{"compound": "trigonal NiPtBi2", "space_group": "P-3m1", "method": "PET-OMat-S (machine-learned potential)", "G_Hill [GPa]": 31.10, "polycrystalline Young's modulus (Hill) [GPa]": 83.90, "C11 [GPa]": 127.1, "C12 [GPa]": 71.22, "C13 [GPa]": 71.95, "C33 [GPa]": 152.0}
{"compound": "Y4SnSiS2", "space_group": "I-4m2", "method": "PET-OMAD-S (machine-learned potential)", "G_Hill [GPa]": 42.90, "polycrystalline Young's modulus (Hill) [GPa]": 108.1, "max. Γ phonon freq. (computed cell) [cm-1]": 287.7, "energy relative to the composition-weighted average of Y2SiS and Y2SnS in their I41/amd forms [meV atom⁻¹]": 18.72, "Poisson's ratio (Hill)": 0.260, "longitudinal sound velocity v_l (polycrystalline) [km s⁻¹]": 5.157}